Computed values

We ran PBE0 on a neutral Ga-on-In antisite (site 1 of 3) in In3Ga4PAs6 (R3m) (42-atom cell) and found that its calculated maximum gap around the Fermi energy is 1.217 eV and its calculated energy gap between occupied and unoccupied states is 1.217 eV. We ran EV93 on the (110) face of lithium oxide (Li2O) (#136) (t_film = 9.1 Å) and found that its electron affinity χ is 1.20 eV. When a neutral Ge-on-P antisite defect in BeGePAs (#24) (64 atoms per supercell, pure elements as reference) is calculated with LDA (remark: doubtful: it includes the strain energy of another functional's geometry), the ΔE_f is 1.26 eV. We ran r2SCAN+rVV10 on ordered InTe0.5Se0.5 (#10) (remark: doubtful: it includes the strain energy of another functional's geometry) and found that its InTe–InSe mixing energy (R-3m endmembers as reference) is 9.668 meV/atom.